Computed values

Q: What does r²SCAN+rVV10 give for the ligand transfer F* + SiCl4 → Cl* + SiFCl3, which hands Cl to a top Li atom (originally bonded to 5 F) on (100)-oriented LiF surface (1.18 nm² surface cell) (remark: the saddle covers only a later part of the step)?
A: The Bader charge of the reacting Li atom at the transition state is 0.91 e, the Bader charge of the reacting F atom at the transition state is -0.90 e, the Bader charge of the reacting Si atom at the transition state is 3.08 e and the Bader charge of the reacting Cl atom at the transition state is -0.79 e.